With r²SCAN+rVV10, we obtain for TmScRh2Te2 (space group P-4m2) (elements: Sc and Tm) a lowest Sc–Tm antisite pair formation energy of -0.02 eV.